Formula & Symmetry & Functional & Result \\
\hline
Fe2Ni6Au & C2/m, no. 12 & r2SCAN meta-GGA & per-atom electron population of the occupied Fe(3d) states 6.6; occupied Fe 3d band centre relative to EF -3.49 eV; per-atom electron population of the occupied Ni(3d) states 8.8; occupied Ni 3d band centre relative to EF -2.19 eV; per-atom electron population of the occupied Au(5d) states 9.6; occupied Au 5d band centre relative to EF -5.59 eV \\
Ag5Cu3HP4O16 & C2/c, no. 15 & r2SCAN+U & per-atom electron population of the occupied P(3p) states 1.1; P 3p-band center vs. VBM (occupied states) -6.02 eV; per-atom electron population of the occupied O(2p) states 5.1; O 2p-band center vs. VBM (occupied states) -3.93 eV \\
ScHf7 & Immm, no. 71 & r2SCAN meta-GGA & per-atom electron population of the occupied Sc(3d) states 1.7; occupied Sc 3d band centre relative to EF -1.15 eV; per-atom electron population of the occupied Hf(5d) states 3.1; occupied Hf 5d band centre relative to EF -1.63 eV \\
Sc5PdZn4 & P4/mmm, no. 123 & r2SCAN meta-GGA & per-atom electron population of the occupied Sc(3d) states 2.1; occupied Sc 3d band centre relative to EF -1.71 eV; per-atom electron population of the occupied Pd(4d) states 9.3; occupied Pd 4d band centre relative to EF -3.68 eV; per-atom electron population of the occupied Zn(3d) states 9.9; occupied Zn 3d band centre relative to EF -7.25 eV \\
CeNiGe & P6_3/mmc, no. 194 & r2SCAN meta-GGA & per-atom electron population of the occupied Ce(5d) states 2.4; Ce 5d-band center vs. VBM (occupied states) -2.50 eV; per-atom electron population of the occupied Ce(4f) states 1.1; Ce 4f-band center vs. VBM (occupied states) -0.67 eV; per-atom electron population of the occupied Ni(3d) states 8.8; Ni 3d-band center vs. VBM (occupied states) -1.86 eV \\
HfCo6Ga6 & Immm, no. 71 & r2SCAN meta-GGA & per-atom electron population of the occupied Ga(4p) states 2.4; occupied Ga 4p band centre relative to EF -4.16 eV \\
Sc9ZrAl2 & P4/mmm, no. 123 & r2SCAN meta-GGA & per-atom electron population of the occupied Sc(3d) states 1.8; occupied Sc 3d band centre relative to EF -0.97 eV; per-atom electron population of the occupied Zr(4d) states 3.4; occupied Zr 4d band centre relative to EF -0.87 eV; per-atom electron population of the occupied Al(3p) states 2.8; occupied Al 3p band centre relative to EF -1.79 eV \\
BaRuAgP & P4/nmm & r2SCAN meta-GGA & per-atom electron population of the occupied P(3p) states 3.8; occupied P 3p band centre relative to EF -4.36 eV \\
FeSb(P2O7)2 & Pna2_1, no. 33 & r2SCAN+U & per-atom electron population of the occupied Fe(3d) states 5.5; Fe 3d-band center vs. VBM (occupied states) -5.66 eV; per-atom electron population of the occupied Sb(5s) states 0.7; Sb 5s-band center vs. VBM (occupied states) -10.47 eV; per-atom electron population of the occupied Sb(5p) states 1.1; Sb 5p-band center vs. VBM (occupied states) -7.08 eV \\
AuSbSe & Cm, no. 8 & r2SCAN+rVV10 & per-atom electron population of the occupied Au(5d) states 9.5; occupied Au 5d band centre relative to EF -5.00 eV; per-atom electron population of the occupied Sb(5s) states 1.9; occupied Sb 5s band centre relative to EF -9.27 eV; per-atom electron population of the occupied Sb(5p) states 3.0; occupied Sb 5p band centre relative to EF -3.71 eV \\
C9H14Br5Cu2N & P-1, no. 2 & r2SCAN+rVV10 & per-atom electron population of the occupied C(2p) states 2.9; C 2p-band center vs. VBM (occupied states) -5.20 eV; per-atom electron population of the occupied Br(4p) states 5.5; Br 4p-band center vs. VBM (occupied states) -2.12 eV \\
RhVSe4 & Pmn2_1, no. 31 & r2SCAN+rVV10 & per-atom electron population of the occupied Rh(4d) states 7.9; occupied Rh 4d band centre relative to EF -3.28 eV; per-atom electron population of the occupied V(3d) states 3.8; occupied V 3d band centre relative to EF -2.52 eV; per-atom electron population of the occupied Se(4p) states 4.3; occupied Se 4p band centre relative to EF -3.40 eV \\
Ca3MgBr2Cl6 & C2/m, no. 12 & r2SCAN+rVV10 & per-atom electron population of the occupied Br(4p) states 5.7; Br 4p-band center vs. VBM (occupied states) -0.91 eV; per-atom electron population of the occupied Cl(3p) states 5.8; Cl 3p-band center vs. VBM (occupied states) -1.49 eV \\
Rb3Cd2NiF9 & P-3m1 & r2SCAN+U & per-atom electron population of the occupied Rb(4p) states 6.0; Rb 4p-band center vs. VBM (occupied states) -8.14 eV; per-atom electron population of the occupied Cd(4d) states 9.9; Cd 4d-band center vs. VBM (occupied states) -5.57 eV; per-atom electron population of the occupied Ni(3d) states 8.1; Ni 3d-band center vs. VBM (occupied states) -1.48 eV \\
Ba4NTe & C2/c, no. 15 & r2SCAN+rVV10 & per-atom electron population of the occupied Te(5p) states 5.3; occupied Te 5p band centre relative to EF -3.45 eV \\
La4PdIn12 & Im-3m & r2SCAN meta-GGA & per-atom electron population of the occupied In(5s) states 1.1; occupied In 5s band centre relative to EF -5.36 eV; per-atom electron population of the occupied In(5p) states 1.9; occupied In 5p band centre relative to EF -2.64 eV \\
CsRbHI3 & Cmcm, no. 63 & r2SCAN+rVV10 & per-atom electron population of the occupied I(5p) states 5.5; I 5p-band center vs. VBM (occupied states) -0.93 eV \\
Tl3LaNp2Te6 & C2/m, no. 12 & r2SCAN+rVV10 & per-atom electron population of the occupied Tl(6s) states 1.9; Tl 6s-band center vs. VBM (occupied states) -5.02 eV; per-atom electron population of the occupied Tl(6p) states 1.0; per-atom electron population of the occupied La(5d) states 1.9; per-atom electron population of the occupied La(4f) states 0.2; La 4f-band center vs. VBM (occupied states) -1.57 eV \\
ordered CoAs0.5P0.5 & Pmn2_1, no. 31 & r2SCAN meta-GGA & per-atom electron population of the occupied P(3p) states 3.6; occupied P 3p band centre relative to EF -5.24 eV \\
Ba2BN2Br & R-3m, no. 166 & r2SCAN+rVV10 & per-atom electron population of the occupied Ba(5p) states 6.0; Ba 5p-band center vs. VBM (occupied states) -11.74 eV; per-atom electron population of the occupied B(2p) states 1.6; B 2p-band center vs. VBM (occupied states) -2.50 eV; per-atom electron population of the occupied N(2p) states 4.5; N 2p-band center vs. VBM (occupied states) -1.83 eV \\
TaCrSi4 & C2/m, no. 12 & r2SCAN meta-GGA & per-atom electron population of the occupied Ta(5d) states 4.5; occupied Ta 5d band centre relative to EF -2.85 eV; per-atom electron population of the occupied Cr(3d) states 5.5; occupied Cr 3d band centre relative to EF -2.03 eV; per-atom electron population of the occupied Si(3p) states 2.7; occupied Si 3p band centre relative to EF -4.54 eV \\
K4W2OCl10 & I4/mmm, no. 139 & r2SCAN+U+rVV10 & per-atom electron population of the occupied Cl(3p) states 5.5; Cl 3p-band center vs. VBM (occupied states) -2.95 eV \\
Bi6Cr2O15 & Ccc2, no. 37 & r2SCAN meta-GGA & per-atom electron population of the occupied Bi(6s) states 1.7; Bi 6s-band center vs. VBM (occupied states) -7.65 eV; per-atom electron population of the occupied Bi(6p) states 1.3; Bi 6p-band center vs. VBM (occupied states) -2.99 eV; per-atom electron population of the occupied Cr(3d) states 3.9; Cr 3d-band center vs. VBM (occupied states) -3.90 eV \\
NaSc4F12 & I4/mmm, no. 139 & r2SCAN meta-GGA & per-atom electron population of the occupied Sc(3d) states 1.1; occupied Sc 3d band centre relative to EF -7.93 eV; per-atom electron population of the occupied F(2p) states 5.6; occupied F 2p band centre relative to EF -8.79 eV \\
Cs5Ce2F12 & C2/m, no. 12 & r2SCAN+U & per-atom electron population of the occupied F(2p) states 5.6; occupied F 2p band centre relative to EF -4.05 eV \\
NiSO3·6H2O & R3 & r2SCAN+U+rVV10 & per-atom electron population of the occupied O(2p) states 5.0; O 2p-band center vs. VBM (occupied states) -4.10 eV \\
CoPtGe2 & Pmc2_1, no. 26 & r2SCAN meta-GGA & per-atom electron population of the occupied Co(3d) states 8.0; occupied Co 3d band centre relative to EF -1.83 eV; per-atom electron population of the occupied Pt(5d) states 8.9; occupied Pt 5d band centre relative to EF -4.12 eV; per-atom electron population of the occupied Ge(4s) states 1.5; occupied Ge 4s band centre relative to EF -9.14 eV \\
KFe2Br8 & C2/m, no. 12 & r2SCAN+U+rVV10 & per-atom electron population of the occupied K(3p) states 6.0; K 3p-band center vs. VBM (occupied states) -11.98 eV; per-atom electron population of the occupied Fe(3d) states 6.0; Fe 3d-band center vs. VBM (occupied states) -5.34 eV; per-atom electron population of the occupied Br(4p) states 5.4; Br 4p-band center vs. VBM (occupied states) -1.41 eV \\
BaMgIrAl2 & P4/mmm, no. 123 & r2SCAN meta-GGA & per-atom electron population of the occupied Ba(5p) states 5.9; occupied Ba 5p band centre relative to EF -14.11 eV; per-atom electron population of the occupied Ir(5d) states 8.4; occupied Ir 5d band centre relative to EF -3.50 eV; per-atom electron population of the occupied Al(3p) states 2.5; occupied Al 3p band centre relative to EF -2.85 eV \\
CsTlNpBr6 & P-31c, no. 163 & r2SCAN+U & per-atom electron population of the occupied Cs(5p) states 6.0; Cs 5p-band center vs. VBM (occupied states) -6.77 eV; per-atom electron population of the occupied Tl(6s) states 2.0; Tl 6s-band center vs. VBM (occupied states) -3.54 eV; per-atom electron population of the occupied Tl(6p) states 0.7; per-atom electron population of the occupied Np(6d) states 2.2 \\
Cs2K2HgBi2 & R-3m & r2SCAN+rVV10 & per-atom electron population of the occupied Bi(6s) states 1.8; Bi 6s-band center vs. VBM (occupied states) -9.76 eV; per-atom electron population of the occupied Bi(6p) states 4.5; Bi 6p-band center vs. VBM (occupied states) -0.67 eV \\
NiTiS2 & Pnma, no. 62 & r2SCAN meta-GGA & per-atom electron population of the occupied Ni(3d) states 8.8; occupied Ni 3d band centre relative to EF -2.20 eV; per-atom electron population of the occupied Ti(3d) states 2.8; occupied Ti 3d band centre relative to EF -3.23 eV; per-atom electron population of the occupied S(3p) states 4.6; occupied S 3p band centre relative to EF -4.96 eV \\